{"compound": "tetragonal Mo₂Al₃", "space_group": "I4/mmm, tetragonal", "system": "+2.4% (001) biaxial strain, out-of-plane dimension fixed", "method": "PET-MAD-S 1.6 (machine-learned potential)", "elastic strain energy [meV per atom]": 17.16, "mean in-plane normal stress in the tension-positive convention [GPa]": 7.171}
{"compound": "monoclinic NbZr₅N₅", "space_group": "C2/m, monoclinic", "method": "PET-OMAD-S (machine-learned potential)", "E_f [eV per atom]": -1.70}
{"compound": "triclinic CuV₂O₆", "space_group": "P-1, triclinic", "system": "(001) plane strained biaxially by -2.4%", "method": "DFT (PBEsol)", "mean atomic volume [Å³ per atom]": 12.3}
{"compound": "orthorhombic HgSnSeTe", "space_group": "Amm2, orthorhombic", "method": "rVV10", "lowest q = 0 optical phonon frequency ν_opt (minus sign if imaginary) [cm⁻¹]": 25.27}
{"compound": "tetragonal Mn₅Pb₂Al", "space_group": "I4/mmm, tetragonal", "method": "r2SCAN meta-GGA", "remark": "doubtful", "elastic constant C44 [GPa]": 41.24, "Poisson's ratio from the Hill-averaged bulk and shear moduli": 0.337, "polycrystalline longitudinal elastic wave velocity v_l [km s⁻¹]": 3.345, "S-wave velocity of the polycrystalline material [km s⁻¹]": 1.658, "Debye temperature from elastic constants [K]": 211.0}
{"compound": "NdRu2AsP", "space_group": "I4mm", "method": "WC", "calculated electronic band gap [eV]": 0.00}
{"compound": "monoclinic Ta₃Si₅Ge", "space_group": "C2, monoclinic", "method": "DFT (PBEsol)", "bulk modulus [GPa]": 192}
{"compound": "rhombohedral KBiSTe", "space_group": "R3m, rhombohedral", "method": "DFT-LDA", "elastic constant C33 [GPa]": 53.71, "elastic constant C44 [GPa]": 24.89, "Poisson's ratio from the Hill-averaged bulk and shear moduli": 0.268, "polycrystalline longitudinal elastic wave velocity v_l [km s⁻¹]": 3.421, "S-wave velocity of the polycrystalline material [km s⁻¹]": 1.926, "Debye temperature from elastic constants [K]": 205.1}